[DFT-r2SCAN] low-density non-crystalline InGaZnO4 (mass density 5.53 g/cm³), Ga atom (bonded to 4 O; to 5 O without the defect; 3.02 Å from the defect) at interstitial H (charge -1; as a hydroxyl; nearest metals In at 2.5 Å, In at 2.7 Å, Ga at 2.9 Å, In at 3.0 Å and Ga at 3.0 Å) (remark: such values missed their lab check; a learned potential made the glass; it may ionize in a larger cell; metals trap two of the electrons, and in HSE06 such forms are almost never as stable as charge +1): C_Q(⁷¹Ga) = 16.8 MHz, electric-field-gradient (EFG) asymmetry η = 0.70
[DFT-r2SCAN] amorphous Ga2O3, Ga atom (bonded to 4 O; 3.51 Å from the defect) at an O vacancy holding two H (charge +2; as one H on metal and a hydroxyl; the missing O was bonded to 3 Ga; nearest metals Ga at 1.8 Å, Ga at 1.8 Å, Ga at 2.6 Å, Ga at 3.1 Å and Ga at 3.5 Å) (remark: such values missed their lab check; a learned potential made the glass): C_Q(⁷¹Ga) = 15.9 MHz, electric-field-gradient (EFG) asymmetry η = 0.66
[HSE06 on r2SCAN geometries] amorphous In-Ga-Zn oxide (In:Ga:Zn = 1:4:1), Ga atom (bonded to 4 O; 3.53 Å from the defect) at an O vacancy holding one H (charge -1; as H on metal; the missing O was bonded to 3 Ga; nearest metals Ga at 1.8 Å, Ga at 2.2 Å, Ga at 2.4 Å, Ga at 2.8 Å and Zn at 3.2 Å) (remark: such values missed their lab check; a learned potential made the glass; it may ionize in a larger cell; metals trap two of the electrons, and in HSE06 such forms are almost never as stable as charge +1): C_Q(⁷¹Ga) = 21.1 MHz
[HSE06 on r2SCAN geometries] amorphous In-Ga-Zn oxide (In:Ga:Zn = 1:3:2), Ga atom (bonded to 4 O at 1.81 to 1.88 Å) (the higher in coupling of 2 such), defect-free, quenched sample 7 (remark: such values missed their lab check; a learned potential made the glass): C_Q(⁷¹Ga) = -11.5 MHz
[DFT-r2SCAN] amorphous In-Ga-Zn oxide (In:Ga:Zn = 2:1:1), Ga atom (bonded to 4 O; 3.81 Å from the defect) at an O vacancy (charge 0; the missing O was bonded to 2 Ga and 1 Zn; nearest metals Ga at 1.4 Å, Ga at 1.5 Å, Zn at 2.1 Å, Ga at 2.8 Å and Ga at 3.7 Å) (remark: such values missed their lab check; a learned potential made the glass): C_Q(⁷¹Ga) = 17.9 MHz, electric-field-gradient (EFG) asymmetry η = 0.76
[DFT-r2SCAN] amorphous oxide of Ga and Zn in the atomic ratio 2:1, Ga atom (bonded to 4 O; 3.87 Å from the defect) at interstitial H (charge -1; as a hydroxyl; nearest metals Ga at 2.5 Å, Ga at 2.5 Å, Zn at 2.9 Å, Ga at 3.0 Å and Ga at 3.2 Å) (remark: such values missed their lab check; a learned potential made the glass; metals trap two of the electrons, and in HSE06 such forms are almost never as stable as charge +1; includes a lasting rearrangement of the glass): C_Q(⁷¹Ga) = 16.2 MHz, electric-field-gradient (EFG) asymmetry η = 0.39
[HSE06 on r2SCAN geometries] amorphous In-Ga-Zn oxide (In:Ga:Zn = 1:2:1), Ga atom (bonded to 4 O; 3.16 Å from the defect) at an O vacancy holding one H (charge -1; as H on metal; the missing O was bonded to 1 In, 1 Ga and 1 Zn; nearest metals In at 2.0 Å, Zn at 2.1 Å, Ga at 2.6 Å, Ga at 3.2 Å and Zn at 3.5 Å) (remark: such values missed their lab check; a learned potential made the glass; metals trap two of the electrons, and in HSE06 such forms are almost never as stable as charge +1; includes a lasting rearrangement of the glass; the sign means little, as η is near 1): C_Q(⁷¹Ga) = -23.0 MHz
[DFT-r2SCAN] a-InGaZnO (In:Ga:Zn = 4:2:3), Ga atom (bonded to 4 O at 1.81 to 1.87 Å), quenched sample no. 3, free of defects (remark: such values missed their lab check; a learned potential made the glass): C_Q(⁷¹Ga) = 8.6 MHz, electric-field-gradient (EFG) asymmetry η = 0.81
[DFT-r2SCAN] amorphous oxide of Ga and Zn in the atomic ratio 5:1, Ga atom (bonded to 4 O; 3.91 Å from the defect) at interstitial H (charge +1; as a hydroxyl; nearest metals Ga at 2.4 Å, Ga at 2.6 Å, Ga at 2.6 Å, Ga at 2.8 Å and Ga at 3.4 Å) (remark: such values missed their lab check; a learned potential made the glass; includes a lasting rearrangement of the glass; the sign means little, as η is near 1): C_Q(⁷¹Ga) = -14.7 MHz, electric-field-gradient (EFG) asymmetry η = 0.93
[LAK on r2SCAN geometries] amorphous In-Ga oxide (In:Ga = 1:2), Ga atom (bonded to 4 O; 3.58 Å from the defect) at an O vacancy (charge +2; the missing O was bonded to 2 In and 2 Ga; nearest metals In at 2.1 Å, Ga at 2.4 Å, Ga at 2.5 Å, In at 2.5 Å and Ga at 3.6 Å) (remark: such values missed their lab check; a learned potential made the glass): C_Q(⁷¹Ga) = 15.5 MHz
[r2SCAN with semicore states] amorphous oxide of In and Ga in the atomic ratio 1:1, Ga atom (bonded to 4 O at 1.81 to 1.90 Å), quenched sample no. 2, free of defects (remark: such values missed their lab check; a learned potential made the glass; the sign means little, as η is near 1): C_Q(⁷¹Ga) = 29.7 MHz
[DFT-r2SCAN] amorphous oxide of In and Ga in the atomic ratio 3:1, Ga atom (bonded to 4 O; 3.66 Å from the defect) at interstitial H (charge -1; as a hydroxyl; nearest metals In at 2.7 Å, In at 2.7 Å, In at 2.7 Å, Ga at 2.8 Å and In at 3.2 Å) (remark: such values missed their lab check; a learned potential made the glass; metals trap two of the electrons, and in HSE06 such forms are almost never as stable as charge +1; includes a lasting rearrangement of the glass): C_Q(⁷¹Ga) = -17.2 MHz, electric-field-gradient (EFG) asymmetry η = 0.55
[HSE06 on r2SCAN geometries] a-InGaZnO (In:Ga:Zn = 1:1:2), Ga atom (bonded to 4 O; 2.92 Å from the defect) at interstitial H (charge +1; as a hydroxyl; nearest metals Zn at 2.5 Å, Zn at 2.6 Å, In at 2.7 Å, In at 2.8 Å and Ga at 2.9 Å) (remark: such values missed their lab check; a learned potential made the glass; includes a lasting rearrangement of the glass): C_Q(⁷¹Ga) = 19.5 MHz
[LAK on r2SCAN geometries] a-InGaZnO (In:Ga:Zn = 2:2:1), Ga atom (bonded to 4 O; 3.93 Å from the defect) at interstitial H (charge +1; as a hydroxyl; nearest metals Ga at 2.5 Å, Zn at 2.6 Å, In at 2.8 Å, In at 2.8 Å and In at 3.0 Å) (remark: such values missed their lab check; a learned potential made the glass): C_Q(⁷¹Ga) = -14.7 MHz